First-principles data

crystal, system, theory, "Si 2p3/2 core-level binding energy (CLBE, from the surface's pre-adsorption vacuum level, aligned to one measured peak) [eV]", Si 2p3/2 chemical shift referenced to the substrate's own Si 2p3/2 line [eV]
bare Si(100) p(2×2) surface with tilted dimers, "surface Si atom (bonded to 3 Si, and to N of the adsorbate; 0.4 Å below the adsorbate-free surface's top heavy atom) beside intact adsorbed pyridine, adsorption density 0.85 nm⁻²", PBEsol ΔSCF on r2SCAN+rVV10 geometries, 104.98, 0.64